Task: estimate the r²SCAN+rVV10 result for CuC10N2H6I4Br2 in P-1.
Answer: K_0 12 GPa

Q: What does r2SCAN meta-GGA give for Zr3Si in Pnma?
A: The ε′(633 nm) is 0.81 and the dielectric loss factor ε″ at 633 nm wavelength is 21.

Q: What does r2SCAN meta-GGA give for Mg6Ca in Pnma?
A: The avg. Bader charge (Ca) is 1.30 e.

Task: estimate the r²SCAN+rVV10 result for BaLiSb in P63/mmc.
Answer: 5p orbital population per Ba atom (occupied states) 6.0, barium 5p band centre (filled states only, valence band top at zero) -13.41 eV, 5s orbital population per Sb atom (occupied states) 1.7, antimony 5s band centre (filled states only, valence band top at zero) -8.07 eV, 5p orbital population per Sb atom (occupied states) 4.9 and antimony 5p band centre (filled states only, valence band top at zero) -1.23 eV

Task: estimate the r2SCAN meta-GGA result for FeTbSi in P4/nmm.
Answer: average Bader volume per Tb atom 18.7 Å^3, average Bader volume per Fe atom 13.4 Å^3 and average Bader volume per Si atom 22.7 Å^3

Q: What does r2SCAN meta-GGA give for Mg3PdAg2 in P4/mmm?
A: The interband imaginary permittivity ε″ at 3 eV is 5.0 and the interband imaginary permittivity ε″ at 5 eV is 3.0.

Task: estimate the r2SCAN meta-GGA result for Zr6CO in P-31c.
Answer: avg. Bader charge (Zr) 0.64 e, avg. Bader charge (C) -2.34 e and avg. Bader charge (O) -1.52 e

Task: estimate the r2SCAN meta-GGA result for ZrNi2Si in Cmcm.
Answer: N_3d(E_F) of Ni in states/(eV·Ni atom) 0.58, N_4d(E_F) of Zr in states/(eV·Zr atom) 0.70 and N_3p(E_F) of Si in states/(eV·Si atom) 0.38

Q: What does HSE06 hybrid DFT give for Pu3K3SbS8 in R-3m?
A: The calculated energy band gap is 0.00 eV.

Task: estimate the r²SCAN+rVV10 result for Li2In2SiSe6 in Cc.
Answer: K/G 1.69, v_l 3.37 km s⁻¹, shear wave velocity 1.94 km s⁻¹, average sound velocity 2.15 km s⁻¹, Debye temperature 219 K and glass limit of κ_lat 0.47 W m⁻¹ K⁻¹

Q: What does r2SCAN meta-GGA give for AgTaP4O13 in P212121?
A: The r²SCAN bandgap excluding SOC is 2.36 eV.

Q: What does r²SCAN+rVV10 give for AuLa3O in Pnma?
A: The d_NN(La–O) is 2.59 Å and the d_NN(La–Au) is 3.06 Å.

Q: What does r²SCAN+rVV10 give for SnAsN in P21/c?
A: The shortest N–N bond length is 1.10 Å and the d_NN(Sn–As) is 2.75 Å.

Task: estimate the r2SCAN meta-GGA result for TiCs3F7 in P4/mbm.
Answer: d_NN(Ti–F) 1.87 Å and d_NN(Cs–F) 2.98 Å

Task: estimate the r²SCAN+rVV10 result for C18H13BrN2O in P-1.
Answer: E_form -0.02 eV per atom

Task: estimate the r2SCAN meta-GGA result for Pt2Pd3Fe3 in Pmmm (remark: metallic, and in good metals electrons carry most of the heat).
Answer: K/G 2.62, v_l 4.85 km s⁻¹, shear wave velocity 2.44 km s⁻¹, average sound velocity 2.73 km s⁻¹, Debye temperature 337 K and glass limit of κ_lat 0.92 W m⁻¹ K⁻¹